DFT results

triclinic Ga$_{27}$As$_{25}$N$_2$ in P1 | r2SCAN | E: 122 GPa
tetragonal Mg$_2$Ca$_3$Ba$_2$ in I4/mmm | r2SCAN+rVV10 | E: 24 GPa
Cr$_2$GeC MAX phase | r2SCAN | E: 192 GPa [experiment: Young's modulus 200 GPa (polycrystal)]